Calculated properties

Ti3In(100) surface (space group I4/mmm), slab thickness = 8.0 Å
functional: r2SCAN
work function: 3.99 eV

RhPtNi2Ge2 (space group P4mm), neutral point defect Rh_{Ni}, 24-atom simulation cell, with respect to the elemental phases
functional: PBEsol
formation energy: 0.42 eV

RbInP (space group C2/m), (010) surface, 6.2 Å film
functional: r2SCAN+rVV10+SOC
electron affinity: 2.60 eV

In4GaPSb4 (space group Cm), neutral point defect V_{Sb} (site 1 of 4), 30-atom simulation cell, with respect to the elemental phases
functional: PBEsol
formation energy: 2.23 eV